polar orthorhombic Hf0.25Zr0.75O2 (space group 29) with a cation-site Ce fraction of 6.25%, fully relaxed, single Zr23Hf7Ce2O64 SQS by PBEsol → mean static permittivity (at fixed strain) 26.7, static permittivity along the long axis a (at fixed strain) 23.1, static permittivity along b (at fixed strain) 28.9, static permittivity along the polar axis c (at fixed strain) 28.1